{"compound": "bulk copper", "space_group": "Fm-3m", "system": "etch reaction Cu(s) + HCOOH(g) → Cu(HCOO)(g) + 0.5 H2(g)", "method": "r2SCAN+rVV10", "ΔE_overall per atom removed [eV]": 3.16}
{"compound": "LaF3(0001)", "system": "reaction La* + 3 F* + SiCl4(g) → La vacancy + LaF2Cl(g) + SiFCl3(g) at a top La atom (originally bonded to 9 F), 1.33 nm² cell", "method": "r2SCAN+rVV10", "remark": "this method missed its lab check on which materials etch", "ΔE_overall per atom removed [eV]": 5.76}
{"compound": "F-terminated m-ZrO₂(1̄11) (18.0 F nm⁻²)", "system": "reaction Zr* + 4 F* + SiBr4(g) → Zr vacancy + ZrF3Br(g) + SiFBr3(g) at a top Zr atom (originally bonded to already come out onto the surface, 6.4 Å from its site, and has 6 F), in a rebuilt form of the surface, 1.33 nm² cell", "method": "r2SCAN+rVV10", "remark": "this method missed its lab check on which materials etch; the surface has many rebuilt forms, and lower ones may exist; the surface is metastable, as it has a lower form", "ΔE_overall per atom removed [eV]": 2.16}
{"compound": "fluorinated (010)-oriented beta-phase Ga₂O₃, fluorine areal density 11.6×10¹⁴ cm⁻²", "system": "reaction Ga* + 3 F* + Zn(C2H5)2(g) → Ga vacancy + GaF2(C2H5)(g) + ZnF(C2H5)(g) at a top Ga atom (originally bonded to 3 F and 2 O), 1.37 nm² cell", "method": "ωB97M-V//r2SCAN+rVV10", "remark": "r2SCAN+rVV10 missed its lab check on which materials etch; the surface is metastable, as it has a lower form", "ΔE_overall per atom removed [eV]": 4.18}
{"compound": "crystalline LiF", "space_group": "Fm-3m", "system": "etch reaction LiF(s) + CH3OH(g) → Li(OCH3)(g) + HF(g)", "method": "r2SCAN+rVV10", "ΔE_overall per atom removed [eV]": 3.74}
{"compound": "SnF₄ (001) surface", "system": "reaction Sn* + 4 F* + H2(g) → Sn vacancy + SnHF3(g) + HF(g) at a top Sn atom (originally bonded to 6 F), 1.65 nm² cell", "method": "r2SCAN+rVV10", "remark": "this method missed its lab check on which materials etch", "ΔE_overall per atom removed [eV]": 4.70}
{"compound": "amorphous AlOF", "system": "reaction Al* + 3 F* + Si(CH3)3(OCH3)(g) → Al vacancy + AlF2(OCH3)(g) + SiF(CH3)3(g) at a top Al atom (originally bonded to 4 F and 2 O), in a rebuilt form of the surface, 1.39 nm² cell", "method": "r2SCAN+rVV10", "remark": "this method missed its lab check on which materials etch; one site of one small amorphous model", "ΔE_overall per atom removed [eV]": 5.52}
{"compound": "chlorine-terminated m-HfO₂(1̄11) with a Cl surface density of 9.2 nm⁻²", "system": "reaction Hf* + 4 Cl* + 2 Htfac(g) → Hf vacancy + HfCl2(tfac)2(g) + 2 HCl(g) (tfac = trifluoroacetylacetonate) at a top Hf atom (originally bonded to 4 O and 3 Cl), 1.31 nm² cell", "method": "ωB97M-V//r2SCAN+rVV10", "remark": "r2SCAN+rVV10 missed its lab check on which materials etch; includes the strain of a crowded layer; may include a rearrangement of the surface", "ΔE_overall per atom removed [eV]": 0.69}
{"compound": "crystalline NiCl₂", "space_group": "R-3m", "system": "etch reaction NiCl2(s) + Htfac(g) → NiCl(tfac)(g) + HCl(g) (tfac = trifluoroacetylacetonate)", "method": "rev-vdW-DF2//r2SCAN+rVV10", "remark": "only r2SCAN+rVV10 has a lab check's verdict", "ΔE_overall per atom removed [eV]": 1.95}
{"compound": "β-ZrF4(-111)", "system": "reaction Zr* + 4 F* + CO(g) → Zr vacancy + ZrF4(CO)(g) at a top Zr atom (originally bonded to 6 F), 1.80 nm² cell", "method": "ωB97M-V//r2SCAN+rVV10", "remark": "not checked against measurements", "ΔE_overall per atom removed [eV]": 2.44}
{"compound": "bulk SnO2", "space_group": "P42/mnm", "system": "etch reaction SnO2(s) + 4 CH3OH(g) → Sn(OCH3)4(g) + 2 H2O(g)", "method": "rev-vdW-DF2//r2SCAN+rVV10", "remark": "only r2SCAN+rVV10 has a lab check's verdict", "ΔE_overall per atom removed [eV]": 1.70}
{"compound": "bulk ScF3", "space_group": "Pm-3m", "system": "etch reaction ScF3(s) + HCl(g) → ScF2Cl(g) + HF(g)", "method": "ωB97M-V//r2SCAN+rVV10", "remark": "only r2SCAN+rVV10 has a lab check's verdict", "ΔE_overall per atom removed [eV]": 3.89}